DFT results

Q: What does DFT (r2SCAN) give for L12 AgCu3 (in the PdCu3 lattice)?
A: The average distance from each atom to its closest neighbor is 2.597 Å and the average distance from the Ag site to its 12 nearest neighbors is 2.597 Å.

Q: What does DFT (PBEsol) give for tetragonal NaHg2GaS4 in I-42m, No. 121?
A: The elastic tensor component C13 is 44.21 GPa, the elastic tensor component C33 is 48.56 GPa, the elastic tensor component C44 is 21.32 GPa, the Poisson's ratio (Hill) is 0.371, the vL (polycrystal) is 3.582 km s⁻¹ and the transverse acoustic velocity vT in polycrystalline form is 1.623 km s⁻¹.

Task: estimate the DFT (PBEsol) result for tetragonal Cu4In3 in I4/mmm, No. 139.
Answer: cell volume per atom 16.1 Å³/atom

Task: estimate the AM05 result for orthorhombic V5W3Pd4 in Imm2, No. 44 (remark: doubtful: it includes the strain energy of another functional's geometry).
Answer: total energy minus that of the I4mm configuration in which 50% of pairs are unlike -79.10 meV/atom